1. RuH(PF₂)* on Ru(0001): rev-vdW-DF2 shortest bond from adsorbate Ru to surface Ru 2.42 Å, shortest bond from adsorbate P to surface Ru 2.27 Å, shortest bond from adsorbate H to surface Ru 1.78 Å, Ru-P bond length within the adsorbate 2.30 Å, longest F-P bond length within the adsorbate 1.62 Å, Ru-H bond length within the adsorbate 1.83 Å